DFT results

Compound & Functional & Conduction band offset ΔE$_c$ (positive if lower in CdTe) [eV] & Valence band offset ΔE$_v$ (positive if lower in Cd$_{0.25}$Mg$_{0.75}$Te) [eV] & Calculated E$_g$(CdTe) [eV] & Calculated E$_g$(Cd$_{0.25}$Mg$_{0.75}$Te) [eV] \\
\hline
CdTe/CdMgTe (25% Cd) heterostructure (substrate: CdTe(110)) & HSE06+SOC & 0.650 & 0.485 & 1.27 & 2.40 \\